Calculated properties

Within r2SCAN+rVV10, Fr2CuCrSe4 [Fddd] is found to have a volume of 32.2 Å³/atom.

Within r2SCAN, Lu3Ru2Cu [P4/mmm] is found to have a mean Bader basin volume (Lu) of 14.4 Å³, a mean Bader basin volume (Ru) of 23.6 Å³ and a mean Bader basin volume (Cu) of 21.0 Å³.

Within r2SCAN, Ni4Zn [R-3m] is found to have an energy of formation of -0.03 eV/atom.

Within r2SCAN+U, La3CeO6 [R-3] is found to have a calculated band gap of 0.81 eV.

Tl3Mg2MnCl9 [P-3m1] was studied in r2SCAN+U+rVV10 shifted to the HSE06 gap, where its refractive index at long wavelengths equals 1.92, its electronic permittivity equals 3.69, its refractive index at 589 nm equals 1.96, its birefringence at long wavelengths equals 0.000, its birefringence at 589 nm equals 0.000 and its Abbe number equals 31.

Within HSE06, SrTcN3 [C2/c] is found to have a calculated band gap of 2.58 eV.

Within r2SCAN+rVV10, AsIF3 [Pc] is found to have an electrons per atom (filled shells, F 2p) of 5.5 and a band centre from the Fermi level (filled shells, F 2p) of -5.12 eV.

Within r2SCAN, V7Ge [I4/mmm] is found to have a bulk modulus of 160 GPa.